Simulation summary

Compound, Symmetry, Case, Theory, Remark, Result
Ca2LaTaO6, R-3, +0.8% biaxial strain in the (0001) plane, r2SCAN+rVV10, -, strain energy 1.763 meV per atom; half-trace of the in-plane stress tensor (compression negative) 2.465 GPa
AlTe, R-3m, -0.75% biaxial strain in the (0001) plane, r2SCAN+rVV10, -, strain energy 0.987 meV per atom; half-trace of the in-plane stress tensor (compression negative) -0.690 GPa
Rb2KTeH, "P4/mmm, tetragonal", under uniaxial strain of +3% in the [100] direction, SevenNet-l3i5 (machine-learned potential), -, strain energy 2.377 meV per atom; uniaxial stress (tension positive) 0.709 GPa
Na3MoO3F3, R3, "-4.5% biaxial strain in the (0001) plane, other dimensions held", PET-OMat-S (machine-learned potential), -, strain energy 22.41 meV per atom; half-trace of the in-plane stress tensor (compression negative) -6.411 GPa
rutile GeO2, P42/mnm, "+2% uniaxial strain along [001], other dimensions held", PET-OMat-S (machine-learned potential), -, strain energy 5.672 meV per atom; uniaxial stress (tension positive) 9.036 GPa
NbPt, Pmma, +5.4% shear strain between [010] and [001], PET-OMat-S (machine-learned potential), -, strain energy 10.20 meV per atom; shear stress τ 3.181 GPa
InGaO3 II, -, applied [0001]–[11-20] shear of +1.5%, DFT-r2SCAN, -, strain energy 0.822 meV per atom; shear stress τ 1.526 GPa
VPd7, "I4/mmm, tetragonal", under uniaxial strain of +1% in the [110] direction, GFN1-xTB (tight binding), -, strain energy 0.459 meV per atom; uniaxial stress (tension positive) 0.819 GPa
InGa4P4Sb, "R3m, rhombohedral", applied [11-20]–[1-100] shear of +2.25%, DFT-PBEsol, -, strain energy 1.274 meV per atom; shear stress τ 0.901 GPa
rhombohedral lanthanum iron oxide, -, under uniaxial strain of -1% in the [0001] direction, DFT-PBEsol, doubtful, strain energy 0.763 meV per atom; uniaxial stress (tension positive) -2.103 GPa
indium orthoniobate (InNbO4), "P2/c, monoclinic", applied [100]–[010] shear of +4.5%, AM05, -, strain energy 4.307 meV per atom; shear stress τ 2.543 GPa
beryllium selenide (BeSe), "P4_2/mnm, tetragonal", under uniaxial strain of -1% in the [001] direction, PET-MAD-S 1.6 (machine-learned potential), -, strain energy 0.728 meV per atom; uniaxial stress (tension positive) -1.360 GPa
Cu2ZnSnS4, I-4, +2% uniaxial strain along [001], DFT-PBEsol, -, strain energy 1.297 meV per atom; uniaxial stress (tension positive) 1.095 GPa
gallium(II) oxide (GaO), "Immm, orthorhombic", ε_biax = +4.5% in the (001) plane, DFT-r2SCAN, -, strain energy 41.78 meV per atom; half-trace of the in-plane stress tensor (compression negative) 10.39 GPa
Ga2SiS, "I-42d, tetragonal", under uniaxial strain of +1% in the [100] direction, PET-OMat-S (machine-learned potential), -, strain energy 0.471 meV per atom; uniaxial stress (tension positive) 0.677 GPa
Cu2HgSnS4, I-42m, -0.8% uniaxial strain along [100], MACE-MPA-0 (machine-learned potential), -, strain energy 0.137 meV per atom; uniaxial stress (tension positive) -0.241 GPa